{"compound": "the reaction HBr* → Br* + H* on Mo(110) precovered with 6.2 Br per nm²", "system": "1.12 nm² cell", "method": "optB88-vdW//rev-vdW-DF2", "remark": "the same calculation in rev-vdW-DF2 missed its lab check on clean surfaces' barriers; the saddle is mainly another motion than the bond's breaking", "ETS − EIS, with the adsorbed reactant as initial state [eV]": 0.06, "Ea of the reverse step, with the products adsorbed apart as the reference [eV]": 2.24}
{"compound": "the reaction CHNH2* → CNH2* + H* on Ir(111)", "method": "r2SCAN+rVV10//rev-vdW-DF2", "remark": "the same calculation in rev-vdW-DF2 missed its lab check", "ETS − EIS, with the adsorbed reactant as initial state [eV]": 0.93}
{"compound": "the reaction CH3CH(CH3)CHC(CH3)CH3* → CH3C(CH3)CHC(CH3)CH3* + H* on Ru(10-15)", "method": "rev-vdW-DF2", "remark": "this method missed its lab check", "ETS − EIS, with the adsorbed reactant as initial state [eV]": 0.18, "apparent activation energy relative to the gas-phase reactant [eV]": -1.79}
{"compound": "reaction CpH* → (Cp)* + H* on N-terminated ε-TaN(10-11)", "method": "RPBE//rev-vdW-DF2", "ETS − EIS, with the adsorbed reactant as initial state [eV]": 1.35, "apparent activation energy relative to the gas-phase reactant [eV]": 0.14}
{"compound": "dissociation step BOC(CF3)(CHC(CF3)(O))(a) → hfac(a) + B(a) at the (111) face of Rh", "system": "hfac: hexafluoroacetylacetonate", "method": "RPBE//rev-vdW-DF2", "ETS − EIS, with the adsorbed reactant as initial state [eV]": 1.64}
{"compound": "OH* → H* + O* on Co/Si-terminated CoSi(100)", "method": "RPBE//rev-vdW-DF2", "ETS − EIS, with the adsorbed reactant as initial state [eV]": 1.21}
{"compound": "reaction Ir(EtCp)(cod)* → Ir(EtCp)* + cod* on Si-terminated IrSi(011) (axes b < a < c)", "system": "cod: 1,5-cyclooctadiene", "method": "r2SCAN+rVV10//rev-vdW-DF2", "remark": "the same calculation in rev-vdW-DF2 missed its lab check; the path may rise further; the barrier may be far too high, as the path may not begin at the reactant's lowest pose; only an estimate, as no saddle converged", "ETS − EIS, with the adsorbed reactant as initial state [eV]": 0.65, "apparent activation energy relative to the gas-phase reactant [eV]": -1.00}
{"compound": "bond scission in adsorbed SiH3Cl yielding SiH2Cl* + H* on the Si/Ti-terminated (131) plane of the C54 polymorph of TiSi2 (Miller indices for a < b < c)", "method": "optB88-vdW//rev-vdW-DF2", "remark": "the same calculation in rev-vdW-DF2 missed its lab check; it probably has a faster way to split", "ETS − EIS, with the adsorbed reactant as initial state [eV]": 0.03, "apparent activation energy relative to the gas-phase reactant [eV]": -1.48}
{"compound": "bond scission step MoNF2* → MoF2* + N* on the Mo/N-terminated (001) facet of β-Mo2N", "method": "RPBE//rev-vdW-DF2", "remark": "the saddle has no imaginary mode on a rigid slab; the barrier may be too low, as DFT didn't follow the whole path", "ETS − EIS, with the adsorbed reactant as initial state [eV]": 1.31}
{"compound": "SiCl4_ads → SiCl3_ads + Cl_ads on silicon-terminated tetragonal WSi2(112)", "method": "RPBE//rev-vdW-DF2", "remark": "the saddle is mainly another motion than the bond's breaking; the reactant is unbound in this method, so this means little", "ETS − EIS, with the adsorbed reactant as initial state [eV]": 0.76}
{"compound": "CH3NH* dissociation to CH3N* + H* over the hexagonal MoSi2(10-11) surface with Si termination", "method": "RPBE//rev-vdW-DF2", "ETS − EIS, with the adsorbed reactant as initial state [eV]": 1.30}
{"compound": "dissociation of surface-bound cyclo[CH2CH2CH2CH2CH] into cyclo[CH2CH2CH2CHCH]* and H* on CoSi2(111) terminated by Si", "method": "optB88-vdW//rev-vdW-DF2", "remark": "the same calculation in rev-vdW-DF2 missed its lab check", "ETS − EIS, with the adsorbed reactant as initial state [eV]": 1.15}
{"compound": "elementary step SiF2I2* + * → SiFI2* + F* on Mo3Si(110) with Si termination", "method": "optB88-vdW//rev-vdW-DF2", "remark": "the same calculation in rev-vdW-DF2 missed its lab check", "ETS − EIS, with the adsorbed reactant as initial state [eV]": 1.25, "apparent activation energy relative to the gas-phase reactant [eV]": -0.48}